Relaxed structures from a DFT study of these cases:
- dicarbonyl(cyclopentadienyl)cobalt adsorbed on a full inhibitor layer of butanethiol (bound by BuSH → C4H9S* + ½ H2; 6.1 per nm²) on bare Co(0001)
- the reaction CoCp(CO)2 → Co(CO)2* + C5H5* (CoCp(CO)2 = dicarbonyl(cyclopentadienyl)cobalt) at a full inhibitor layer of butanethiol (bound by BuSH → C4H9S* + ½ H2; 6.1 per nm²) on bare Co(0001)
- the reaction [C4H9S]* + CoCp(CO)2 → [C4H9S]Co(C5H5)(CO)* + CO (CoCp(CO)2 = dicarbonyl(cyclopentadienyl)cobalt) at a full inhibitor layer of butanethiol (bound by BuSH → C4H9S* + ½ H2; 6.1 per nm²) on bare Co(0001)
- dicarbonyl(cyclopentadienyl)cobalt adsorbed on a full inhibitor layer of butanethiol (bound by BuSH → C4H9S* + ½ H2; 6.1 per nm²), less one molecule per cell, on bare Co(0001)
- the reaction [C4H9S]* + CoCp(CO)2 → [C4H9S]Co(C5H5)(CO)* + CO (CoCp(CO)2 = dicarbonyl(cyclopentadienyl)cobalt) at a full inhibitor layer of butanethiol (bound by BuSH → C4H9S* + ½ H2; 6.1 per nm²), less one molecule per cell, on bare Co(0001)
- the reaction CoCp(CO)2 → Co(C5H5)(CO)* + CO* (CoCp(CO)2 = dicarbonyl(cyclopentadienyl)cobalt) at a full inhibitor layer of butanethiol (bound by BuSH → C4H9S* + ½ H2; 6.1 per nm²), less one molecule per cell, on bare Co(0001)

They can include metastable forms and reference structures, such as a clean host or a free molecule. Learned potentials proposed many of the starting structures, and made any amorphous part.

A slab (C43Co113H86O2S9, net moment 200.5 μB), relaxed in r2SCAN+rVV10 with the first 56 atoms held:
253
Lattice="13.0347 0 0 -6.5174 11.2884 0 0 0 32.5" pbc="T T F"
Co 3.724 0.537 6
Co 10.242 0.537 6
Co -0.466 1.344 6
Co 6.052 1.344 6
Co 1.862 2.15 6
Co 8.38 2.15 6
Co 4.19 2.957 6
Co 10.707 2.957 6
Co 0 3.763 6
Co 6.517 3.763 6
Co 2.328 4.569 6
Co 8.845 4.569 6
Co -1.862 5.375 6
Co 4.655 5.375 6
Co 0.465 6.182 6
Co 6.983 6.182 6
Co -3.724 6.988 6
Co 2.793 6.988 6
Co -1.397 7.794 6
Co 5.121 7.794 6
Co 0.931 8.601 6
Co 7.448 8.601 6
Co -3.259 9.407 6
Co 3.259 9.407 6
Co -0.931 10.213 6
Co 5.586 10.213 6
Co -5.121 11.02 6
Co 1.397 11.02 6
Co 5.121 0.269 8.001
Co 11.638 0.269 8.001
Co 0.931 1.075 8.001
Co 7.448 1.075 8.001
Co 3.259 1.881 8.001
Co 9.776 1.881 8.001
Co -0.931 2.688 8.001
Co 5.586 2.688 8.001
Co 1.397 3.494 8.001
Co 7.914 3.494 8.001
Co 3.724 4.3 8.001
Co 10.242 4.3 8.001
Co -0.465 5.107 8.001
Co 6.052 5.107 8.001
Co 1.862 5.913 8.001
Co 8.38 5.913 8.001
Co -2.328 6.719 8.001
Co 4.19 6.719 8.001
Co 0 7.526 8.001
Co 6.517 7.526 8.001
Co -4.19 8.332 8.001
Co 2.328 8.332 8.001
Co -1.862 9.138 8.001
Co 4.655 9.138 8.001
Co 0.466 9.945 8.001
Co 6.983 9.945 8.001
Co -3.724 10.751 8.001
Co 2.793 10.751 8.001
Co 6.53 3.77 10.043
Co 5.123 7.801 10.039
Co 3.735 0.548 10.09
Co 10.255 0.531 10.06
Co -0.457 1.343 10.09
Co 6.06 1.348 10.051
Co 1.88 2.151 10.066
Co 8.404 2.162 10.059
Co 4.193 2.976 10.07
Co 10.729 2.957 10.059
Co 0 3.77 10.061
Co 2.327 4.577 10.075
Co 8.845 4.584 10.058
Co -1.873 5.382 10.091
Co 4.661 5.385 10.057
Co 0.465 6.188 10.059
Co 6.988 6.195 10.074
Co -3.725 7 10.06
Co 2.784 6.997 10.065
Co -1.41 7.804 10.074
Co 0.915 8.603 10.058
Co 7.449 8.606 10.069
Co -3.257 9.402 10.073
Co 3.262 9.413 10.066
Co -0.928 10.232 10.067
Co 5.605 10.202 10.072
Co -5.111 11.025 10.065
Co 1.413 11.01 10.061
Co 7.473 1.076 11.928
Co 11.621 0.247 12.033
Co 5.174 0.295 12.038
Co 1.001 1.074 12.022
Co 3.289 1.92 12.048
Co 9.839 1.861 12.011
Co -0.923 2.695 12.026
Co 5.61 2.684 11.989
Co 1.383 3.477 12.005
Co 7.907 3.498 12.006
Co 3.735 4.321 12.008
Co 10.191 4.264 12.005
Co -0.448 5.105 11.998
Co 6.054 5.072 11.972
Co 1.845 5.924 12.029
Co 8.402 5.945 12.027
Co -2.368 6.73 12.02
Co 4.169 6.722 11.997
Co -0.053 7.511 12.024
Co 6.491 7.533 12.016
Co 2.292 8.328 11.966
Co -4.232 8.351 12.033
Co 4.618 9.097 12.001
Co -1.809 9.215 12.036
Co 0.475 9.922 12.03
Co 7.019 9.989 12.026
Co -3.707 10.762 12.008
Co 2.79 10.766 12.044
S 4.686 1.701 13.814
S 0.422 2.365 13.781
S 9.035 2.827 13.823
S 3.185 5.741 13.793
S 7.049 6.268 13.779
S -1.038 6.372 13.77
S -3.225 9.282 13.822
S 5.631 9.905 13.803
S 1.744 9.947 13.854
H 2.924 0.16 14.889
H -2.046 3.758 14.939
H 5.079 3.815 14.921
H 3.097 7.817 15.018
H 4.023 11.226 15.024
H 12.176 0.626 15.138
H 7.819 0.685 15.095
H 6.464 2.721 15.083
H 2.195 3.358 15.076
H 0.73 4.356 15.084
H 9.566 4.803 15.12
H 4.688 7.044 15.147
H -0.735 8.365 15.074
H -4.938 10.314 15.132
C -3.85 10.419 15.15
H -0.103 10.882 15.103
C 5.376 2.79 15.159
C 1.11 3.338 15.2
C 9.918 3.769 15.158
C 3.61 6.869 15.207
H 8.752 7.113 15.244
C -0.431 7.328 15.235
H 0.661 7.27 15.217
C 0.982 10.935 15.232
C 5.076 10.992 15.199
C 7.665 7.049 15.339
H 7.257 8.064 15.344
H -2.123 6.793 16.436
H -2.156 10.144 16.436
H 9.983 2.066 16.458
C 4.858 2.326 16.506
H 3.767 2.43 16.531
H -0.407 2.621 16.534
C 0.686 2.701 16.508
C 9.586 3.089 16.475
H 7.644 5.246 16.513
H 2.116 6.016 16.488
C 3.192 6.224 16.513
C -1.029 6.74 16.499
H 4.682 9.348 16.522
H 6.345 9.89 16.533
C -3.243 9.999 16.477
C 5.308 10.246 16.503
H 5.066 1.257 16.625
H 1.069 1.674 16.552
H 8.497 2.987 16.556
H 3.681 5.247 16.606
H -0.782 5.674 16.555
H 6.145 6.148 16.56
C 7.235 6.262 16.56
H -3.402 8.924 16.629
H 1.168 9.306 16.61
C 1.437 10.366 16.562
H 2.53 10.403 16.617
H 2.914 0.541 17.556
H 6.565 3.01 17.622
H -1.84 3.924 17.645
H 5.252 4.159 17.573
H 10.527 0.168 17.723
H 12.195 0.693 17.72
H 7.602 0.875 17.694
C 5.473 3.092 17.674
C 1.169 3.482 17.726
H 2.257 3.594 17.682
C 10.107 3.822 17.705
H 0.765 4.5 17.687
H 9.713 4.845 17.715
C 3.516 7.075 17.737
H 4.586 7.311 17.743
H 2.997 8.038 17.656
H -0.827 8.506 17.709
H -4.91 10.668 17.663
C -3.817 10.762 17.668
H -0.255 11.033 17.704
C 5.042 11.091 17.745
H 8.768 7.048 17.848
C -0.553 7.446 17.764
H 0.543 7.416 17.802
C 0.838 11.096 17.759
C 7.676 6.945 17.852
H 7.278 7.968 17.87
H 10.142 2.097 19.018
C 4.986 2.586 19.026
C 0.769 2.829 19.042
C 9.729 3.11 18.997
C 3.131 6.39 19.042
C -1.126 6.833 19.034
H -2.219 6.857 19.026
C -3.265 10.26 18.996
H -2.175 10.342 19.025
C 5.289 10.315 19.032
H 1.166 1.811 19.113
H 3.899 2.674 19.111
H -0.319 2.77 19.13
H 8.642 3.018 19.093
H 7.633 5.178 19.106
H -0.824 5.786 19.143
H 6.144 6.122 19.148
H 2.059 6.18 19.081
C 7.234 6.196 19.101
H 4.659 9.423 19.081
H 6.33 9.986 19.1
C 1.313 10.534 19.093
H 5.242 1.532 19.164
H 3.654 5.435 19.154
H -3.518 9.207 19.153
H 1.065 9.474 19.184
H 2.398 10.626 19.195
H 5.431 3.152 19.848
H -3.662 10.829 19.839
H 1.136 3.4 19.898
H 10.103 3.646 19.872
H 3.374 7.007 19.91
H -0.79 7.37 19.924
H 5.075 10.918 19.918
H 0.855 11.059 19.935
H 7.579 6.691 20.01
H 11.692 1.795 21.004
O -3.129 6.211 21.735
O 1.025 5.874 21.78
C 11.693 2.195 22.004
C -2.353 5.417 22.037
C 0.124 5.217 22.065
H 9.539 2.598 22.401
H 0.825 2.289 22.517
Co -1.207 4.224 22.49
C 10.562 2.62 22.745
C -0.2 2.459 22.806
C 11 3.084 24.036
C -0.635 2.983 24.074
H 10.363 3.471 24.815
H 0.009 3.278 24.888

A slab (C43Co113H86O2S9, net moment 200.5 μB), relaxed in r2SCAN+rVV10 with the first 56 atoms held:
253
Lattice="13.0347 0 0 -6.5174 11.2884 0 0 0 32.5" pbc="T T F"
Co 3.724 0.537 6
Co 10.242 0.537 6
Co -0.466 1.344 6
Co 6.052 1.344 6
Co 1.862 2.15 6
Co 8.38 2.15 6
Co 4.19 2.957 6
Co 10.707 2.957 6
Co 0 3.763 6
Co 6.517 3.763 6
Co 2.328 4.569 6
Co 8.845 4.569 6
Co -1.862 5.375 6
Co 4.655 5.375 6
Co 0.465 6.182 6
Co 6.983 6.182 6
Co -3.724 6.988 6
Co 2.793 6.988 6
Co -1.397 7.794 6
Co 5.121 7.794 6
Co 0.931 8.601 6
Co 7.448 8.601 6
Co -3.259 9.407 6
Co 3.259 9.407 6
Co -0.931 10.213 6
Co 5.586 10.213 6
Co -5.121 11.02 6
Co 1.397 11.02 6
Co 5.121 0.269 8.001
Co 11.638 0.269 8.001
Co 0.931 1.075 8.001
Co 7.448 1.075 8.001
Co 3.259 1.881 8.001
Co 9.776 1.881 8.001
Co -0.931 2.688 8.001
Co 5.586 2.688 8.001
Co 1.397 3.494 8.001
Co 7.914 3.494 8.001
Co 3.724 4.3 8.001
Co 10.242 4.3 8.001
Co -0.465 5.107 8.001
Co 6.052 5.107 8.001
Co 1.862 5.913 8.001
Co 8.38 5.913 8.001
Co -2.328 6.719 8.001
Co 4.19 6.719 8.001
Co 0 7.526 8.001
Co 6.517 7.526 8.001
Co -4.19 8.332 8.001
Co 2.328 8.332 8.001
Co -1.862 9.138 8.001
Co 4.655 9.138 8.001
Co 0.466 9.945 8.001
Co 6.983 9.945 8.001
Co -3.724 10.751 8.001
Co 2.793 10.751 8.001
Co 10.731 2.951 10.048
Co 6.532 3.767 10.046
Co 8.839 4.584 10.048
Co 5.123 7.801 10.043
Co 3.734 0.548 10.089
Co 10.253 0.531 10.064
Co -0.455 1.341 10.092
Co 6.062 1.349 10.053
Co 1.879 2.15 10.064
Co 8.408 2.166 10.065
Co 4.194 2.974 10.072
Co 0.002 3.772 10.058
Co 2.329 4.576 10.076
Co -1.868 5.388 10.074
Co 4.663 5.382 10.057
Co 0.469 6.191 10.062
Co 6.986 6.198 10.075
Co -3.724 7.001 10.056
Co 2.784 6.998 10.067
Co -1.406 7.809 10.077
Co 0.916 8.602 10.063
Co 7.447 8.606 10.07
Co -3.258 9.403 10.071
Co 3.26 9.412 10.073
Co -0.929 10.231 10.067
Co 5.602 10.203 10.068
Co -5.113 11.023 10.065
Co 1.412 11.015 10.061
Co 7.469 1.08 11.932
Co 10.217 4.288 11.944
Co 5.173 0.291 12.036
Co 11.615 0.256 12.027
Co 1.001 1.073 12.022
Co 3.288 1.915 12.047
Co 9.833 1.883 12.026
Co -0.932 2.697 12.025
Co 5.608 2.683 11.994
Co 1.381 3.474 12.004
Co 7.934 3.497 12.03
Co 3.737 4.319 12.011
Co -0.442 5.106 11.998
Co 6.062 5.06 11.973
Co 1.846 5.92 12.027
Co 8.405 5.935 12.02
Co -2.369 6.732 12.019
Co 4.168 6.72 11.995
Co -0.058 7.509 12.036
Co 6.493 7.529 12.02
Co -4.233 8.348 12.028
Co 2.287 8.325 11.983
Co 4.616 9.095 12.003
Co -1.811 9.214 12.034
Co 0.479 9.922 12.023
Co 7.013 9.988 12.027
Co -3.711 10.76 12.009
Co 2.786 10.767 12.044
S 4.674 1.696 13.811
S 0.416 2.358 13.774
S 3.186 5.732 13.789
S 7.055 6.241 13.77
S -1.067 6.335 13.779
S -3.232 9.279 13.82
S 5.657 9.84 13.81
S 1.776 9.877 13.843
S 8.852 2.604 13.878
H 10.848 3.603 14.848
H 2.932 0.132 14.933
H 7.569 0.546 15.042
H 5.003 3.795 14.958
H 3.11 7.788 15.037
H 4.089 11.261 14.987
H 6.417 2.733 15.107
H 2.187 3.364 15.062
C 9.79 3.613 15.123
H 0.703 4.335 15.095
H 9.423 4.641 15.061
H -0.737 8.324 15.086
H -4.951 10.301 15.135
H -0.182 10.557 15.094
H 12.281 0.544 15.161
C 5.326 2.775 15.18
C 1.104 3.322 15.197
C 3.622 6.837 15.215
H 4.7 7.01 15.153
H 8.791 7.003 15.241
H 0.66 7.228 15.203
C -0.431 7.287 15.236
C -3.862 10.39 15.168
C 0.885 10.767 15.211
C 5.118 10.952 15.19
C 7.703 6.98 15.338
H 7.333 8.009 15.353
H 1.125 1.653 16.542
H 9.948 1.968 16.485
C 4.817 2.272 16.517
H 3.724 2.353 16.545
H -0.382 2.551 16.54
C 0.708 2.667 16.505
C 9.54 2.986 16.484
H 7.625 5.17 16.501
H -0.774 5.624 16.542
H 2.131 5.968 16.489
H 6.152 6.113 16.548
C 3.206 6.178 16.515
C -1.015 6.692 16.503
H -2.109 6.75 16.454
H 4.548 9.341 16.486
H 6.254 9.727 16.54
C -3.275 9.928 16.491
H -2.185 10.049 16.459
C 5.254 10.177 16.491
H 5.047 1.205 16.612
H 8.458 2.874 16.629
H 3.698 5.201 16.596
C 7.245 6.197 16.552
H -3.459 8.855 16.619
C 1.426 10.316 16.553
H 2.503 10.505 16.59
H 1.3 9.233 16.651
H -1.838 3.89 17.529
H 2.905 0.46 17.593
H 7.391 0.811 17.62
H 5.19 4.09 17.617
H 9.704 4.789 17.646
H 10.573 0.225 17.682
H 12.288 0.557 17.749
C 5.42 3.023 17.701
H 6.512 2.953 17.654
C 1.177 3.462 17.719
H 2.258 3.623 17.654
C 10.116 3.773 17.655
H 0.727 4.46 17.692
C 3.531 7.018 17.746
H 4.599 7.265 17.748
H 3.002 7.976 17.678
H -0.791 8.437 17.74
H -4.925 10.591 17.708
C -3.831 10.681 17.697
H -0.334 10.832 17.672
C 0.745 11.016 17.725
C 5.038 11.033 17.734
C 7.701 6.859 17.85
H 8.794 6.943 17.844
H 0.575 7.342 17.797
C -0.521 7.376 17.773
H 7.32 7.887 17.88
C 4.93 2.489 19.04
C 0.837 2.784 19.037
C 9.825 3.106 18.993
C 3.161 6.318 19.048
C -1.081 6.739 19.039
H -2.174 6.772 19.045
H 4.394 9.425 19.041
C -3.254 10.16 19.007
H -2.162 10.215 19.004
C 5.138 10.224 19.02
H 1.31 1.799 19.101
H 10.319 2.132 19.063
H -0.241 2.638 19.15
H 3.842 2.574 19.124
H 8.753 2.932 19.126
H 7.63 5.076 19.082
H 3.689 5.365 19.145
H -0.788 5.689 19.119
H 6.16 6.047 19.143
H 2.09 6.103 19.092
C 7.251 6.101 19.091
H 6.123 9.756 19.115
C 1.278 10.562 19.077
H 5.186 1.433 19.155
H -3.528 9.114 19.169
H 1.166 9.481 19.199
H 2.339 10.8 19.181
H 10.17 3.716 19.83
H 5.375 3.035 19.876
H 1.178 3.378 19.889
H 3.414 6.93 19.917
H -0.728 7.25 19.937
H -3.605 10.737 19.866
H 4.978 10.858 19.896
H 0.755 11.05 19.902
H 7.606 6.58 20.006
H 0.77 0.019 20.717
C 0.577 0.265 21.747
O 9.356 1.213 21.81
O -1.006 4.392 21.839
C 10.472 1.365 22.051
H 1.857 2.051 22.108
C -0.967 3.265 22.071
H 5.534 10.073 22.338
Co -0.9 1.585 22.409
C 1.144 1.333 22.484
C 6.167 10.905 22.608
C 0.614 1.305 23.824
C 12.732 0.243 23.902
H 0.858 2.001 24.611
H 5.623 11.256 24.759

A slab (C43Co113H86O2S9, net moment 202.1 μB), relaxed in r2SCAN+rVV10 with the first 56 atoms held:
253
Lattice="13.0347 0 0 -6.5174 11.2884 0 0 0 32.5" pbc="T T F"
Co 3.724 0.537 6
Co 10.242 0.537 6
Co -0.466 1.344 6
Co 6.052 1.344 6
Co 1.862 2.15 6
Co 8.38 2.15 6
Co 4.19 2.957 6
Co 10.707 2.957 6
Co 0 3.763 6
Co 6.517 3.763 6
Co 2.328 4.569 6
Co 8.845 4.569 6
Co -1.862 5.375 6
Co 4.655 5.375 6
Co 0.465 6.182 6
Co 6.983 6.182 6
Co -3.724 6.988 6
Co 2.793 6.988 6
Co -1.397 7.794 6
Co 5.121 7.794 6
Co 0.931 8.601 6
Co 7.448 8.601 6
Co -3.259 9.407 6
Co 3.259 9.407 6
Co -0.931 10.213 6
Co 5.586 10.213 6
Co -5.121 11.02 6
Co 1.397 11.02 6
Co 5.121 0.269 8.001
Co 11.638 0.269 8.001
Co 0.931 1.075 8.001
Co 7.448 1.075 8.001
Co 3.259 1.881 8.001
Co 9.776 1.881 8.001
Co -0.931 2.688 8.001
Co 5.586 2.688 8.001
Co 1.397 3.494 8.001
Co 7.914 3.494 8.001
Co 3.724 4.3 8.001
Co 10.242 4.3 8.001
Co -0.465 5.107 8.001
Co 6.052 5.107 8.001
Co 1.862 5.913 8.001
Co 8.38 5.913 8.001
Co -2.328 6.719 8.001
Co 4.19 6.719 8.001
Co 0 7.526 8.001
Co 6.517 7.526 8.001
Co -4.19 8.332 8.001
Co 2.328 8.332 8.001
Co -1.862 9.138 8.001
Co 4.655 9.138 8.001
Co 0.466 9.945 8.001
Co 6.983 9.945 8.001
Co -3.724 10.751 8.001
Co 2.793 10.751 8.001
Co 6.069 1.36 10.04
Co 8.394 2.166 10.025
Co 0.025 3.751 10.031
Co 6.527 3.786 10.03
Co 6.996 6.189 10.037
Co -3.697 7.005 10.022
Co 7.454 8.602 10.016
Co 3.245 9.412 10.02
Co -5.088 11.013 9.993
Co 1.389 11.021 10.019
Co 10.265 0.527 10.062
Co 3.73 0.577 10.079
Co -0.47 1.316 10.075
Co 1.893 2.138 10.105
Co 4.186 2.963 10.092
Co 10.726 2.975 10.051
Co 2.327 4.567 10.055
Co 8.868 4.584 10.073
Co -1.848 5.386 10.058
Co 4.667 5.396 10.113
Co 0.476 6.203 10.069
Co 2.822 6.978 10.072
Co 5.105 7.794 10.057
Co 0.918 8.574 10.077
Co -3.222 9.411 10.089
Co -0.955 10.221 10.074
Co 5.594 10.224 10.057
Co -1.366 7.822 10.157
Co 7.5 1.09 11.947
Co 6.495 7.529 11.946
Co 2.32 8.32 11.945
Co 4.628 9.132 11.933
Co 0.477 9.972 11.938
Co 7.008 9.959 11.941
Co 5.15 0.295 11.952
Co 0.927 1.027 11.961
Co 9.766 1.881 11.963
Co -0.933 2.692 11.972
Co 5.654 2.724 11.977
Co 1.4 3.461 12.023
Co 7.93 3.481 11.967
Co 3.739 4.305 11.994
Co -0.438 5.047 11.96
Co 6.101 5.097 12.012
Co 1.848 5.919 12.004
Co 8.4 5.992 11.971
Co -2.351 6.743 11.975
Co -4.223 8.34 11.953
Co 2.738 10.742 11.984
Co -3.72 10.77 11.976
Co 10.233 4.317 12.078
Co 11.584 0.276 12.227
Co 4.161 6.701 12.238
Co 3.367 1.903 12.296
Co -0.044 7.404 12.339
Co -1.81 9.198 12.277
C 11.024 1.661 13.429
C 2.901 10.038 13.624
S 8.695 4.721 13.746
S 5.059 1.78 13.845
S 1.667 2.063 13.789
S 5.913 6.539 13.817
S -0.131 9.027 13.83
S -3.486 9.484 13.79
S 5.843 10.146 13.772
S 2.934 5.53 13.879
S -1.103 5.886 13.858
Co 9.523 0.611 14.115
O -1.337 2.461 14.101
O 2.869 9.062 14.316
H 7.378 2.372 14.444
C 8.064 1.77 15.009
H 7.916 6.966 15.032
H 6.895 8.382 14.975
H 2.474 0.092 15.129
H 9.87 3.051 15.162
H 5.659 3.684 15.19
C 6.899 7.311 15.177
H 0.508 11.125 15.19
H 12.488 0.722 15.279
C 4.938 2.876 15.349
H 0.199 3.097 15.32
H 3.94 3.312 15.308
H 1.817 3.833 15.313
H 3.918 7.229 15.261
C -3.369 10.542 15.293
H -2.374 10.981 15.267
C 7.879 0.44 15.435
C 9.361 2.156 15.42
C 1.266 2.895 15.382
H -2.696 4.681 15.447
C 9.34 5.102 15.449
H 0.644 5.225 15.351
C 3.079 6.56 15.426
H 0.306 6.93 15.433
H 2.183 7.169 15.447
H -5.684 10.925 15.405
C 6.271 10.967 15.361
C -0.149 5.954 15.464
H -3.567 6.184 15.478
C -0.622 9.05 15.618
H -1.375 8.269 15.728
H -1.108 10.008 15.755
C 9.048 0.042 16.152
C 9.953 1.11 16.158
H 7.883 3.72 16.248
H 1.433 9.293 16.152
H 4.572 10.206 16.415
C 6.331 6.956 16.54
H -3.165 8.78 16.506
H 5.979 9.223 16.544
C 5.649 10.253 16.542
H 1.303 1.12 16.613
H 10.932 1.138 16.597
H 6.199 1.684 16.617
C 5.191 2.102 16.63
C 8.494 4.55 16.595
H 6.123 5.885 16.574
C 0.522 8.941 16.616
H -4.735 9.517 16.574
C -3.67 9.75 16.552
H 2.719 10.362 16.574
H 4.509 1.25 16.673
C 1.618 2.16 16.661
H 4.185 5.203 16.665
C -0.959 5.706 16.735
C 3.244 5.752 16.695
H -1.905 6.251 16.7
H 5.361 7.437 16.651
H 2.698 2.154 16.807
H -1.215 4.645 16.768
H 2.456 4.998 16.774
H 7.795 5.301 16.925
H 0.722 7.906 16.856
H 10.22 3.581 17.459
H 8.269 7.118 17.502
H -0.149 2.72 17.741
C 7.222 7.355 17.722
H 0.121 10.767 17.677
H 1.128 3.898 17.82
C 9.318 4.096 17.8
C -3.254 10.458 17.838
H -2.206 10.749 17.751
H 12.397 0.672 17.855
C 0.937 2.825 17.855
C 5.028 2.933 17.898
H 4.032 3.383 17.924
H 5.735 3.77 17.872
C 3.19 6.638 17.941
H 2.273 7.225 17.918
H 3.997 7.375 17.916
H 7.196 8.436 17.85
C 0.216 9.7 17.905
C 6.01 10.876 17.888
H 2.707 0.102 17.952
H 0.795 5.798 17.991
C -0.259 6.067 18.052
H -5.959 10.716 18.079
H 8.242 2.266 18.181
H -0.289 7.145 18.201
H -0.762 9.381 18.28
H 9.661 4.973 18.354
C 8.558 3.16 18.726
H 2.259 9.687 18.652
H 4.141 10.612 18.942
H 6.816 5.612 18.954
C 6.811 6.702 19.034
H -2.935 8.632 18.971
C 1.246 9.5 19.009
C 5.188 10.316 19.039
H 7.667 3.632 19.143
H 5.223 9.223 19.061
C -3.428 9.603 19.087
H 4.488 1.318 19.238
H 6.22 1.624 19.156
C 5.24 2.105 19.159
C 1.378 2.293 19.212
H -0.988 4.344 19.179
C 3.258 5.855 19.247
H 1.179 1.224 19.315
H 2.437 5.136 19.324
H 4.19 5.292 19.326
C -0.872 5.423 19.291
H 5.804 7.001 19.329
H -4.48 9.407 19.303
H 2.448 2.446 19.362
H 1.222 8.479 19.398
H -1.857 5.839 19.509
H 9.183 2.839 19.563
H 7.491 6.98 19.843
H 1.057 10.176 19.846
H 0.855 2.807 20.022
H -2.996 10.093 19.963
H 5.546 10.681 20.005
H 5.173 2.721 20.059
H 3.197 6.522 20.11
H -0.242 5.607 20.165
